{"compound": "orthorhombic GdNiGa4", "space_group": "Cmcm, no. 63", "method": "r2SCAN", "E_f [eV/atom]": -0.56}